formula	space group	system	method	remark	result	experiment
Hf-Zr-Ta-Fe compound Hf2ZrTaFe8	P3m1, no. 156	Hf-site Y (next to 12 Fe, 3 Hf and 1 Ta), doped with 16.7% yttrium	r2SCAN meta-GGA	-	a 4.982 Å; lattice parameter c 8.120 Å; mean dopant-site bond length (CN = 16) 2.987 Å; volume change per atom 1.073 %	-
PdGeSe3	C2/m, no. 12	-	r2SCAN+rVV10	-	a 14.76 Å; b-axis length 3.635 Å; lattice parameter c 9.469 Å	-
indium gallium nitride (In3Ga2N5)	R3m, no. 160	N-site S (site 3 of 5), doped with 6.67% sulfur	r2SCAN meta-GGA	-	a 3.441 Å; lattice parameter c 42.38 Å; mean dopant-site bond length (CN = 4) 2.436 Å; volume change per atom 4.322 %	-
corundum-type Ti2O3	-	Ti-site Ir, on 1 of 16 sublattice sites	r2SCAN meta-GGA	-	a 5.071 Å; lattice parameter c 13.96 Å; mean dopant-site bond length (CN = 6) 2.088 Å; volume change per atom 0.493 %	-
kieserite-type H2MnSeO5	-	Mn-site Bi, on 1 of 4 sublattice sites	r2SCAN meta-GGA	not the ground state	a 7.302 Å; b-axis length 8.193 Å; lattice parameter c 8.177 Å; mean dopant-site bond length (CN = 6) 2.618 Å; volume change per atom 7.905 %	-
La-Ag-Sn compound La4Ag3Sn	I4/mmm, no. 139	Sn-site Bi, on 1 of 4 sublattice sites	r2SCAN meta-GGA	-	a 5.445 Å; lattice parameter c 15.56 Å; mean dopant-site bond length (CN = 8) 3.409 Å; volume change per atom 0.299 %	-
perovskite CaRbH3	-	Ca-site Sr, on 1 of 8 sublattice sites	r2SCAN meta-GGA	-	a 4.552 Å; mean dopant-site bond length (CN = 6) 2.358 Å; volume change per atom 2.470 %	-
AlPS2Se2	P222	-	r2SCAN+D3(BJ)	-	a 5.662 Å; b-axis length 5.928 Å	-
scheelite-type YVO4	I41/a	Ti substituting for V, 1 in 4	r2SCAN meta-GGA	-	a 5.061 Å; lattice parameter c 11.16 Å; mean dopant-site bond length (CN = 4) 1.831 Å; volume change per atom 0.940 %	-
La-Sc-Ga compound LaSc2Ga2	I4/mmm, no. 139	-	r2SCAN meta-GGA	-	a 4.439 Å; lattice parameter c 12.29 Å	-
Fe	P6/mmm, no. 191	-	DFT (PBEsol)	doubtful	a 3.882 Å; lattice parameter c 2.371 Å; crystallographic density Dx 8.992 g cm⁻³; average nearest-neighbor distance 2.284 Å; mean separation ⟨d⟩ between iron and its 11 closest neighbors 2.452 Å	Fe (Im-3m): density 7.86 g/cm³ (pure)
SnSiTe3	P-1	-	DFT (PBEsol)	-	a 4.154 Å; b-axis length 7.716 Å; lattice parameter c 10.43 Å	-
Sc-Mn-Al compound Sc2Mn3Al	R-3m, no. 166	Sc-site Lu, on 1 of 8 sublattice sites	r2SCAN meta-GGA	-	a 4.882 Å; lattice parameter c 12.77 Å; mean dopant-site bond length (CN = 16) 2.979 Å; volume change per atom 0.828 %	-
cesium bismuth telluride (Cs3BiTe3)	R3m, no. 160	-	HSE06 hybrid DFT	-	a 12.57 Å; lattice parameter c 7.812 Å; crystallographic density Dx 4.619 g cm⁻³; average nearest-neighbor distance 3.266 Å; mean separation ⟨d⟩ between bismuth and its 3 closest neighbors 2.865 Å	-
HfTiPt2S8	P2/m	-	HSE06+D3	-	a 8.169 Å; b-axis length 3.523 Å; lattice parameter c 8.407 Å; crystallographic density Dx 5.991 g cm⁻³; average nearest-neighbor distance 2.405 Å; mean separation ⟨d⟩ between titanium and its 6 closest neighbors 2.427 Å	-
Ca-Pd-Cu-Ga compound CaPdCuGa	R3m, no. 160	-	r2SCAN meta-GGA	-	a 4.301 Å; lattice parameter c 14.81 Å	-